First-principles data

When MoP2(111) [Cmc2_1]/ScAlN2(010) [Pmc2_1] [wurtzite (10-10)] is calculated with r²SCAN+rVV10 (remark: this method failed a lab check: work of separation), the work of separation is 1.95 J/m².
When the baddeleyite-type ZrO2(−111)–Rh(001) interface is calculated with r²SCAN+rVV10 (remark: this method failed a lab check: a work of adhesion's change between two substrates), the work of separation is 1.65 J/m², the work of adhesion (at most twice the metal's surface energy) is 1.65 J/m² and the contact angle is 118 degrees.